crystal; symmetry; system; method; strain normal to the (001) plane [%]
Fe3B; I-42m; -3% biaxial strain in the (001) plane; DFT (PBEsol); 2.182
ScRuZn5; P4/mmm; -1.2% biaxial strain in the (001) plane; DFT (r2SCAN); 1.644
GeSe₂; I4̄2d, tetragonal; +1.6% biaxial strain in the (001) plane; hybrid DFT (HSE06); -1.603
Ta₂Nb₅; I4/mmm, tetragonal; +1% biaxial strain in the (001) plane; DFT (r2SCAN); -1.050